Q: What does MACE-MPA-0 (machine-learned potential) give for trigonal HfTi<sub>2</sub>C<sub>2</sub>N (P3m1, trigonal)?
A: The arithmetic mean of the Voigt and Reuss shear moduli is 186.8 GPa, the Young's modulus (Voigt–Reuss–Hill average) is 452.8 GPa, the C<sub>11</sub> is 514.8 GPa, the C<sub>12</sub> is 140.3 GPa, the C<sub>13</sub> is 140.5 GPa and the C<sub>33</sub> is 484.8 GPa.

Q: What does PET-OMAD-S (machine-learned potential) give for rhombohedral La<sub>2</sub>SbAs (R-3m, rhombohedral)?
A: The arithmetic mean of the Voigt and Reuss shear moduli is 25.88 GPa, the Young's modulus (Voigt–Reuss–Hill average) is 68.43 GPa, the C<sub>11</sub> is 94.59 GPa, the C<sub>12</sub> is 48.12 GPa, the C<sub>13</sub> is 50.95 GPa and the C<sub>33</sub> is 87.31 GPa.

Q: What does MACE-MPA-0 (machine-learned potential) give for trigonal CaBiAsO<sub>6</sub> (P312, trigonal)?
A: The arithmetic mean of the Voigt and Reuss shear moduli is 47.44 GPa, the Young's modulus (Voigt–Reuss–Hill average) is 123.3 GPa, the C<sub>11</sub> is 226.8 GPa, the C<sub>12</sub> is 120.0 GPa, the C<sub>13</sub> is 49.99 GPa and the C<sub>33</sub> is 115.3 GPa.

Task: estimate the SevenNet-l3i5 (machine-learned potential) result for rhombohedral Zr<sub>3</sub>BN (R-3, rhombohedral).
Answer: arithmetic mean of the Voigt and Reuss shear moduli 54.19 GPa, Young's modulus (Voigt–Reuss–Hill average) 146.7 GPa, C<sub>11</sub> 231.5 GPa, C<sub>12</sub> 134.6 GPa, C<sub>13</sub> 136.5 GPa and C<sub>33</sub> 228.5 GPa

Q: What does PET-OMat-S (machine-learned potential) give for rhombohedral NaPbSeCl (R3m, rhombohedral)?
A: The arithmetic mean of the Voigt and Reuss shear moduli is 14.34 GPa, the Young's modulus (Voigt–Reuss–Hill average) is 36.03 GPa, the C<sub>11</sub> is 48.57 GPa, the C<sub>12</sub> is 18.13 GPa, the C<sub>13</sub> is 13.75 GPa and the C<sub>33</sub> is 36.84 GPa.

Q: What does DFT (r2SCAN) give for tetragonal Mg<sub>2</sub>CuGaTe<sub>4</sub> (I-42m, tetragonal)?
A: The arithmetic mean of the Voigt and Reuss shear moduli is 18.33 GPa, the Young's modulus (Voigt–Reuss–Hill average) is 48.36 GPa, the C<sub>11</sub> is 59.06 GPa, the C<sub>12</sub> is 36.74 GPa and the C<sub>13</sub> is 36.54 GPa.

Task: estimate the DFT-PBEsol result for tetragonal AgGa<sub>2</sub>AsSe<sub>2</sub> (I-4m2, tetragonal).
Answer: arithmetic mean of the Voigt and Reuss shear moduli 23.68 GPa, Young's modulus (Voigt–Reuss–Hill average) 63.04 GPa, C<sub>11</sub> 100.8 GPa, C<sub>12</sub> 31.24 GPa, C<sub>13</sub> 51.53 GPa and C<sub>33</sub> 90.79 GPa

Q: What does MEAM (force field) give for orthorhombic Mn<sub>4</sub>FeNi<sub>3</sub> (Fmm2, orthorhombic)?
A: The arithmetic mean of the Voigt and Reuss shear moduli is 52.29 GPa, the Young's modulus (Voigt–Reuss–Hill average) is 141.1 GPa, the frequency of the highest optical mode at Γ in the computed cell is 260.1 1/cm, the energy of mixing ΔE<sub>mix</sub> (reference states: MnFe and MnNi, both in space group Pmmn) is -13.33 meV per atom, the isotropic Poisson ratio (VRH) is 0.349 and the longitudinal wave speed c<sub>L</sub> in a polycrystal is 5.338 km s⁻¹.

Task: estimate the DFT-PBEsol result for orthorhombic MgHg<sub>3</sub>S<sub>2</sub>Se<sub>2</sub> (Fmm2, orthorhombic).
Answer: arithmetic mean of the Voigt and Reuss shear moduli 14.70 GPa, Young's modulus (Voigt–Reuss–Hill average) 40.42 GPa, isotropic Poisson ratio (VRH) 0.375, longitudinal wave speed c<sub>L</sub> in a polycrystal 3.316 km s⁻¹, polycrystalline transverse sound velocity 1.482 km s⁻¹ and Debye characteristic temperature from elastic data 167.3 K

Task: estimate the PET-OMAD-S (machine-learned potential) result for monoclinic Cd<sub>2</sub>BeZnS<sub>3</sub>Se (Pm, monoclinic).
Answer: arithmetic mean of the Voigt and Reuss shear moduli 26.07 GPa, Young's modulus (Voigt–Reuss–Hill average) 69.22 GPa, frequency of the highest optical mode at Γ in the computed cell 492.4 1/cm, energy of mixing ΔE<sub>mix</sub> (reference states: Cd<sub>2</sub>Zn<sub>2</sub>S<sub>3</sub>Se and Cd<sub>2</sub>Be<sub>2</sub>S<sub>3</sub>Se, both in space group Amm2) 11.72 meV per atom, isotropic Poisson ratio (VRH) 0.328 and longitudinal wave speed c<sub>L</sub> in a polycrystal 4.669 km s⁻¹

Q: What does SevenNet-l3i5 (machine-learned potential) give for orthorhombic Ni<sub>5</sub>Sn (Cmmm, orthorhombic)?
A: The arithmetic mean of the Voigt and Reuss shear moduli is 59.59 GPa, the Young's modulus (Voigt–Reuss–Hill average) is 159.6 GPa, the isotropic Poisson ratio (VRH) is 0.339, the longitudinal wave speed c<sub>L</sub> in a polycrystal is 5.126 km s⁻¹, the polycrystalline transverse sound velocity is 2.528 km s⁻¹ and the Debye characteristic temperature from elastic data is 366.7 K.

Q: What does PET-MAD-S 1.6 (machine-learned potential) give for Ga5P2Sb3 (Imm2)?
A: The arithmetic mean of the Voigt and Reuss shear moduli is 37.03 GPa, the Young's modulus (Voigt–Reuss–Hill average) is 91.65 GPa, the isotropic Poisson ratio (VRH) is 0.238, the empirically predicted hardness H<sub>V</sub> is 5.591 GPa, the longitudinal wave speed c<sub>L</sub> in a polycrystal is 4.577 km s⁻¹ and the polycrystalline transverse sound velocity is 2.685 km s⁻¹.